When (diisopropylamino)silane adsorbed on a-Si₃N₄ with 4.3 NH₂/nm² and 4.3 NH/nm² (cell footprint 1.16 nm², gas pressure set to 10 Pa) is calculated with transition-state theory on rev-vdW-DF2//r²SCAN+rVV10 (remark: not checked against measurements; one patch of a glass that a learned potential made; the slab has a lower form), the log10(equilibrium coverage) of the molecularly adsorbed species at 250 °C, as a fraction of sites and with reactions neglected is -8.8.
When tricarbonyl(2,3-dimethylbutadiene)ruthenium adsorbed on a full inhibitor layer of trimethoxy(propyl)silane (bound by Si(nPr)(OMe)3 → SiC6H15O3* + ½ H2; 1.9 per nm²) on clean (0001) facet of Ru (cell footprint 1.57 nm², gas pressure set to 10 Pa) is calculated with transition-state theory on optB88-vdW//r²SCAN+rVV10 (remark: not checked against measurements; with estimated vibrations), the log10(equilibrium coverage) of the molecularly adsorbed species at 250 °C, as a fraction of sites and with reactions neglected is -8.9.
We ran transition-state theory on rev-vdW-DF2//r²SCAN+rVV10 on (dimethylamino)trimethylsilane adsorbed on α-cristobalite SiO2(101) with 4.9 Cl per nm² (1.63 nm² cell, gas at 10 Pa) (remark: not checked against measurements) and found that its log10(equilibrium coverage) of the molecularly adsorbed species at 250 °C, as a fraction of sites and with reactions neglected is -9.5.
When (cyclopentadienyl)tris(dimethylamido)hafnium adsorbed on (2×1) oxygen-covered W(110) surface (½ ML in threefold sites) (cell footprint 1.13 nm², gas pressure set to 10 Pa) is calculated with transition-state theory on rev-vdW-DF2//r²SCAN+rVV10 (remark: not checked against measurements; crowded by its periodic images), the log10(equilibrium coverage) of the molecularly adsorbed species at 250 °C, as a fraction of sites and with reactions neglected is -7.3.
When tetrakis(dimethylamido)hafnium adsorbed on a full inhibitor layer of benzenethiol (bound by PhSH + OH* → C6H5S* + H2O; 4.2 per nm²), less one molecule per cell, on amorphous HfO2 with 6.7 OH per nm² (1.19 nm² cell, gas at 10 Pa) is calculated with transition-state theory on rev-vdW-DF2//r²SCAN+rVV10 (remark: not checked against measurements; one patch of a glass that a learned potential made; with estimated vibrations), the log10(equilibrium coverage) of the molecularly adsorbed species at 250 °C, as a fraction of sites and with reactions neglected is -9.0.